{"compound": "4H-silicon carbide", "system": "pair made of carbon on the silicon site and a vanadium dopant on a silicon site, 4H polytype, charge 0, C1 symmetry, local vibrational mode: the 3rd highest of 6, mostly of atoms other than the defect's C, in a phonon gap", "method": "r2SCAN", "modal kinetic energy fraction (one C at 1.63 Å from the defect C)": 0.21, "modal kinetic energy fraction (one C at 1.67 Å from the defect C)": 0.12, "modal kinetic energy fraction (one C at 1.69 Å from the defect C)": 0.10, "fractional contribution to the mode kinetic energy from a C atom in the neighbourhood of the defect": 0.09, "modal kinetic energy fraction (one C at 1.68 Å from the defect C)": 0.08, "mode kinetic energy fraction on the defect C": 0.07}
{"compound": "cadmium telluride", "system": "pair made of a phosphorus dopant on a tellurium site and a hydrogen interstitial, charge 0, C3v symmetry, local vibrational mode: the 3rd highest of 4, 2-fold degenerate", "method": "r2SCAN", "remark": "the structure may be metastable in r2SCAN", "mode kinetic energy fraction on the defect P": 0.81, "mode kinetic energy fraction on the defect H": 0.07, "largest single-atom fractional contribution to the mode kinetic energy among the 3 Cd neighbors 2.54 Å away from the P of the defect": 0.04, "fraction of the mode's kinetic energy on a Cd atom 2.54 Å from the defect's P atom (2nd largest fraction among 3 such atoms)": 0.04, "mode KE fraction on one Cd at 2.54 Å from defect P (3rd highest of 3 values)": 0.04}
{"compound": "gallium nitride", "system": "pair made of a boron dopant on a gallium site and an indium dopant on a gallium site, charge +1, C1 symmetry, local vibrational mode: the 4th highest of 9, mostly of atoms other than the defect's B, in a phonon gap", "method": "r2SCAN", "modal KE fraction (N neighbour, 1.51 Å from defect B)": 0.38, "modal KE fraction (N neighbour, 1.52 Å from defect B)": 0.33, "modal KE fraction (N neighbour, 1.55 Å from defect B)": 0.18}
{"compound": "germanium", "system": "pair made of aluminum at a substitutional site and antimony at a substitutional site, at the measured lattice, charge 0, C3v symmetry, local vibrational mode: the 2nd highest of 2, mainly a stretch of Sb-Al", "method": "r2SCAN", "mode kinetic energy fraction on the defect Al": 0.78, "fraction of the mode's kinetic energy on a Sb atom 2.62 Å from the defect's Al atom": 0.10, "largest single-atom fractional contribution to the mode kinetic energy among the 3 Ge neighbors 2.42 Å away from the Al of the defect": 0.03, "fraction of the mode's kinetic energy on a Ge atom 2.42 Å from the defect's Al atom (2nd largest fraction among 3 such atoms)": 0.03, "mode KE fraction on one Ge at 2.42 Å from defect Al (3rd highest of 3 values)": 0.03, "angle of the mode eigenvector to a ⟨111⟩ axis at the defect's aluminum atom [°]": 0}
{"compound": "bixbyite yttrium oxide", "system": "pair made of an aluminum dopant on an yttrium site and a nitrogen dopant on an oxygen site, charge +2, C1 symmetry, local vibrational mode: the 3rd highest of 5, shared by the defect's Al and N", "method": "r2SCAN", "mode kinetic energy fraction on the defect N": 0.33, "mode kinetic energy fraction on the defect Al": 0.24, "modal KE fraction (O neighbour, 1.78 Å from defect Al)": 0.15, "fraction of the mode's kinetic energy on an O atom 1.81 Å from the defect's Al (larger fraction of 2 such atoms)": 0.11, "mode kinetic energy fraction on O at 1.81 Å from the defect Al atom (lower value of 2 such neighbors)": 0.06, "angle of the mode eigenvector to a ⟨111⟩ axis at the defect's nitrogen atom [°]": 7}
{"compound": "indium phosphide", "system": "pair made of a nitrogen dopant on a phosphorus site and a hydrogen interstitial, charge 0, C3v symmetry, local vibrational mode: the highest of 4, mainly a stretch of N-H", "method": "r2SCAN", "mode kinetic energy fraction on the defect H": 0.93, "mode kinetic energy fraction on the defect N": 0.07, "angle of the mode eigenvector to a ⟨111⟩ axis at the defect's hydrogen atom [°]": 0}
{"compound": "silicon", "system": "pair made of sulfur at a substitutional site and a carbon interstitial, charge +1, Cs symmetry, local vibrational mode: the highest of 2", "method": "r2SCAN", "mode kinetic energy fraction on the defect C": 0.81, "mode kinetic energy fraction on the defect S": 0.10, "fraction of the mode's kinetic energy on a Si atom 1.88 Å from the defect's C atom": 0.07, "fraction of the mode's kinetic energy on a Si atom 1.89 Å from the defect's C atom": 0.02, "angle of the mode eigenvector to a ⟨111⟩ axis at the defect's carbon atom [°]": 4}
{"compound": "gallium arsenide", "system": "pair made of a vacant gallium site and a hydrogen interstitial, charge -2, C3v symmetry, local vibrational mode: the highest of 2, mainly a stretch of As-H", "method": "r2SCAN", "mode kinetic energy fraction on the defect H": 0.99, "angle of the mode eigenvector to a ⟨111⟩ axis at the defect's hydrogen atom [°]": 0}
{"compound": "hexagonal lanthanum oxide", "space_group": "P-3m1", "system": "pair made of a hafnium dopant on a lanthanum site and a silicon dopant on a lanthanum site, charge +2, at a 4-fold site of O, C1 but nearly Cs symmetry, local vibrational mode: the 2nd highest of 4 found about its light atoms", "method": "r2SCAN", "mode kinetic energy fraction on the defect Si": 0.47, "fraction of the mode's kinetic energy on an O atom 1.66 Å from the defect's Si (larger fraction of 2 such atoms)": 0.28, "mode kinetic energy fraction on O at 1.66 Å from the defect Si atom (lower value of 2 such neighbors)": 0.23, "angle between the c axis and the displacement of the defect Si atom [°]": 87}
{"compound": "monoclinic ZrO2", "space_group": "P21/c", "system": "Al on Zr's site next to N on O's site, charge +3, at a 3-fold site of O, C1 symmetry, local vibrational mode: the highest of 2, mainly a stretch of O-N", "method": "r2SCAN", "mode kinetic energy fraction on the defect N": 0.57, "modal KE fraction (O neighbour, 1.30 Å from defect N)": 0.37, "modal KE fraction (O neighbour, 1.36 Å from defect N)": 0.05}